Task: estimate the r2SCAN+U ΔSCF result for cubic perovskite LiBaH3.
Answer: Stokes shift ΔS of Eu²⁺ 0.39 eV and depth of the Eu²⁺ 5d level below the conduction band minimum 0.17 eV